With r²SCAN+rVV10, we obtain for LuO$_2$Rb (space group No. 194) a ΔE$_f$ of -3.0 eV per atom.

With DFT-r2SCAN, we obtain for AlBaOTi$_2$ (space group No. 129) a calculated band-gap energy of 0.0 eV.

With r²SCAN+U, we obtain for tungsten dioxide (space group No. 136) a net magnetic moment μ of 0.7 μ_B/atom.

Calculations on the (110) facet of CoMn$_7$O$_8$ (space group No. 216) with RPBE yield an E$_{ads}$(O) from RPBE of 0.15 eV, an energy of adsorption of CO (GGA-RPBE) of -0.89 eV and a RPBE ΔΔE_ads (O − CO) of 1.04 eV.

With DFT-r2SCAN, we obtain for ScHf2TiC4 (space group R-3m) a mass per unit volume of 8.64 g/cm3, a signed distance to the hull of all other phases (positive above) of 86 meV/atom, a crystal binding energy relative to isolated atoms of 7.34 eV per atom and a density of states at the Fermi level of 0.27 per eV per atom.

Calculations on As$_8$O$_{35}$SrV$_{11}$ (space group No. 75) with r²SCAN+U yield a mass per unit volume of 3.97 g/cm3 and a signed distance to the hull of all other phases (positive above) of 41 meV/atom.

Calculations on O$_6$Pa$_2$Sr (space group No. 162) with DFT-r2SCAN yield a K$_0$ of 83 GPa.

Calculations on As$_8$KNi$_8$Tb$_3$ (space group No. 123) with DFT-r2SCAN yield a K$_0$ of 73 GPa.

With DFT-r2SCAN, we obtain for C$_2$Sc$_3$Ti (space group No. 194) (remark: the magnetic order is undecided) a maximum on-site magnetic moment of 0.61 μB, a saturation magnetization of 0.08 T, an absolute value of the spin polarization at E$_F$ of 6 % and an energy change from FM to the most stable non-FM ordering of 0.8 meV per magnetic atom.

Experimentally, CaMn2O4 (Pbcm) has a density of 4.64 g/cm³ (marokite, single crystal). With r²SCAN+U, we obtain for marokite (CaMn$_2$O$_4$) a mass per unit volume of 4.64 g/cm3 and a signed distance to the hull of all other phases (positive above) of -47 meV/atom.

With DFT-r2SCAN, we obtain for the (310) facet of manganese gallium nitride (space group No. 221) a surface energy σ of 1.3 J m⁻².

Calculations on Al$_4$CuGe$_4$P$_7$ (space group No. 216) with r²SCAN+rVV10 yield a volume of 20 Å^3/atom.

Calculations on CsZr2N3 (space group I4/mmm) with DFT-r2SCAN yield a volume of 17 Å^3/atom.

With r²SCAN+rVV10, we obtain for La3InC24 (space group P-6m2) a mass per unit volume of 4.14 g/cm3, a signed distance to the hull of all other phases (positive above) of 74 meV/atom, a crystal binding energy relative to isolated atoms of 7.22 eV per atom and a density of states at the Fermi level of 0.26 per eV per atom.

When Cu5NaS3 (P6322) is measured, the optical gap is 0.49 eV (hydrothermally synthesised, diffuse reflectance). Calculations on Cu$_5$NaS$_3$ (space group No. 63) with DFT-HSE06 yield a calculated band-gap energy of 0.9 eV.

With DFT-r2SCAN, we obtain for Cr$_3$N$_2$Pt$_2$ (space group No. 164) a ΔE$_f$ of -0.5 eV per atom.

Calculations on the (011) facet of Ir$_3$Si$_4$ (space group No. 62) with DFT-r2SCAN yield a surface energy σ of 1.6 J m⁻².

Calculations on CrMo$_2$O$_{10}$Ta (space group No. 11) with r²SCAN+U yield a net magnetic moment μ of 0.0 μ_B/atom.

With derived from HSE06, and from the study of self-trapping (r²SCAN+rVV10, with the carrier's self-interaction removed), with any spin-orbit correction, we obtain for F$_{12}$InK$_3$Zn$_4$ (space group No. 229) a calculated separation of the self-trapped hole level from the CBM (any SOC correction included in the gap) of 1.75 eV.

Calculations on Ni$_{17}$O$_{16}$ (space group No. 160) with DFT-r2SCAN yield a net magnetic moment μ of 0.0 μ_B/atom.

With r²SCAN+U, we obtain for MgO$_6$W$_2$ (space group No. 31) an O vacancy formation energy E$_{vac}$ at the surface of 4.27 eV.

With r²SCAN+rVV10, we obtain for Cr23OsO72 (space group Pm) a mass per unit volume of 3.20 g/cm3 and a crystal binding energy relative to isolated atoms of 4.74 eV per atom.

Calculations on the (10$\bar{1}$1) facet of Ba$_3$O$_8$Ta$_2$ (space group No. 166) with G₀W₀@r²SCAN, with the vacuum from r²SCAN (remark: about 1.9 eV more on a face of like energy) yield an ionisation energy of the most stable surface (G₀W₀) of 6.34 eV and a depth of the G0W0 conduction band minimum below the vacuum level at the most stable surface of -0.40 eV.

With r²SCAN+D3, we obtain for H$_2$KN$_3$O$_9$ (space group No. 1) a ΔE$_f$ of -0.7 eV per atom.

With r²SCAN+rVV10, we obtain for HNa$_4$P$_4$Pd$_2$ (space group No. 128) a volume of 16 Å^3/atom.

Calculations on AlO$_3$Sb (space group No. 148) with vdW-DF3-opt2 yield a volume of 14 Å^3/atom.

With r²SCAN+rVV10, we obtain for AgAl$_3$Sb$_2$Te$_2$ (space group No. 115) a volume of 30 Å^3/atom.

With r²SCAN+U+rVV10, we obtain for CuNi2(PO4)2 (space group P21/c) a ΔE$_f$ of -1.9 eV per atom.

Calculations on NaSr2CrO4(SO4)(OH) (space group P3121) with DFT-PBEsol yield a ΔE$_f$ of -2.2 eV per atom.

With r²SCAN+rVV10, we obtain for BaClO$_3$V (space group No. 62) a mass per unit volume of 4.50 g/cm3, a signed distance to the hull of all other phases (positive above) of -34 meV/atom and a crystal binding energy relative to isolated atoms of 5.78 eV per atom.

Calculations on Hf$_2$HgS$_4$ (space group No. 164) with DFT-HSE06 yield a calculated lowest direct bandgap of 0.90 eV and a calculated energy gap including spin-orbit interaction of 0.45 eV.

With DFT-r2SCAN, we obtain for Ni$_2$RhSi$_6$ (space group No. 71) a K$_0$ of 174 GPa.